Simulation summary

r2SCAN+rVV10 predicts that C-terminated tungsten carbide (0001) (tungsten carbide type) with a calcium(001) overlayer has a work of interfacial separation per unit area of 3.49 J/m2, a Wad (capped at 2γ_metal) of 1.10 J/m2, an equilibrium contact angle of 0 degrees and an interfacial distance of 1.67 Å.
r2SCAN+rVV10 predicts that a terbium oxytelluride (103) [I4/mmm]/calcium fluoride (110) [Fm-3m] stack, fit 2 has an interface separation energy of 0.702 J/m2, a shortest distance across the interface of 2.22 Å and an interface dipole (ID) of 1.80 eV.
r2SCAN+rVV10 predicts that a SrAs(10-10) [P-62m]/lanthanum oxychloride (001) [P4/nmm] stack has an interface separation energy of 0.618 J/m2, a shortest distance across the interface of 2.79 Å and an interface dipole (ID) of -0.596 eV.
r2SCAN+rVV10 gives a Ge2As2Te5(0001) [P-3m1]/cadmium sulfide (111)A [F-43m] stack an interface separation energy of 0.397 J/m2, a shortest distance across the interface of 3.16 Å and an interface dipole (ID) of -0.496 eV.